[DFT-LDA] NbW₃ (R-3m): density of states within about 0.4 eV of the Fermi level = 1.078 states/eV per atom
[r²SCAN] Cr₂WAlN₄ (P3m1) (remark: doubtful): density of states within about 0.4 eV of the Fermi level = 0.588 states/eV per atom
[r²SCAN] Si₈Ge₃C₃Sn₂ (P3m1), +2% strain applied along the [0001] axis: density of states within about 0.4 eV of the Fermi level = 0.186 states/eV per atom, energy relative to the unstrained cell = 4.874 meV/atom, uniaxial stress, positive in tension = 4.021 GPa
[AM05] L12 triiron aluminide, spins antiparallel between neighbouring (111) planes: density of states within about 0.4 eV of the Fermi level = 1.251 states/eV per atom, largest spin moment on one atom = 1.617 μB; vs expt.: Fe3Al (bcc, CsCl superlattice): ordered moment 2.14 μB (for Fe, Fe II site)